First-principles data

| Formula | Space group | System | expt. | Theory | Remark | Surface energy [J/m²] |
|---|---|---|---|---|---|---|
| rock-salt PbSe | Fm-3m | (001) surface, 9.3 Å film | - | PET-OMat-S (machine-learned potential) | - | 0.21 |
| Ga3InN4 | Cm | (010) surface, 6.6 Å film | - | r²SCAN | doubtful: it includes the strain energy of another functional's geometry | 1.61 |
| In₃P₂As(112̄0) surface | P3m1 | t_film = 6.2 Å | - | MACE-MPA-0+D3(BJ) (machine-learned potential) | - | 0.73 |
| NiCu | P-6m2 | (11-20) surface, 7.4 Å film | - | PBEsol | - | 2.42 |
| GaAl2As2Sb | Cm | (010) surface, 6.3 Å film | - | PET-OMAD-S (machine-learned potential) | - | 0.67 |
| AgAlTe2 | P3m1 | (11-20) surface, 8.8 Å film | - | PET-MAD-S 1.6 (machine-learned potential) | - | 0.10 |
| FeNiB₂(010) surface | P2₁/m | t_film = 9.0 Å | - | PBE | doubtful | 2.95 |
| FeB-type HfSi | Pnma | (001) surface, 7.8 Å film | - | PET-OMat-S (machine-learned potential) | - | 2.21 |
| Ni₂CuZn₃(110) surface | P4/mmm | t_film = 7.6 Å | - | PW91 | doubtful: it includes the strain energy of another functional's geometry | 1.38 |
| ordered W₀.₆Mo₀.₄(100) surface | C2/m | t_film = 7.0 Å | - | PBE | - | 3.60 |
| B3 aluminum arsenide(110) surface | - | t_film = 8.0 Å | - | revPBE+D3(BJ) | - | 1.11 |
| LaPd₂Si₂(100) surface | I4/mmm | t_film = 4.3 Å | - | PET-MAD-S 1.6 (machine-learned potential) | - | 1.39 |
| ordered Hg₀.₅Zn₀.₅O(112̄0) surface | P3m1 | t_film = 6.8 Å | - | r2SCAN+D4 | - | 0.56 |
| B1 lithium fluoride(110) surface | - | t_film = 9.9 Å | LiF (Fm-3m): surface energy 0.34 J/m² (single crystal, solid-vapour) | PBE | doubtful: it includes the strain energy of another functional's geometry | 0.75 |
| Hf₃Zr₂TiN₆(100) surface | C2/m | t_film = 4.7 Å | - | PBE | doubtful: it includes the strain energy of another functional's geometry | 2.74 |
| hafnium oxide (HfO₂) | P4₂/nmc | (100) face, t_film = 8.9 Å | - | LDA | doubtful: it includes the strain energy of another functional's geometry | 1.86 |